First-principles data

1. Ba2MnScTe5 (space group Cmc21): r2SCAN+rVV10 mean on-site interatomic force constant (IFC) for Ba 60 N/m, mean on-site interatomic force constant (IFC) for Mn 102 N/m, mean on-site interatomic force constant (IFC) for Sc 77 N/m, mean on-site interatomic force constant (IFC) for Te 71 N/m
2. GaAl(BO₃)₂ (space group R3̄): r2SCAN mean on-site interatomic force constant (IFC) for Ga 262 N/m, mean on-site interatomic force constant (IFC) for Al 295 N/m, mean on-site interatomic force constant (IFC) for B 641 N/m, mean on-site interatomic force constant (IFC) for O 381 N/m